Calculated properties

When ordered Sb2Se2.5S0.5 (space group Cm, #8) is calculated with PET-OMAD-S (machine-learned potential) (remark: doubtful: it includes the strain energy of another functional's geometry), the energy of mixing from Sb2S3 and Sb2Se3 in the R-3m structure is 5.456 meV/atom.